According to PBEsol, TlGeTe3 (P2_1/m) has a ρ of 7.487 g cm⁻³, an average nearest-neighbour interatomic distance of 2.882 Å, a lattice constant a of 5.541 Å, a unit-cell edge length b of 4.244 Å, a unit cell dimension c of 12.55 Å and a β (conventional cell) of 97.39 °.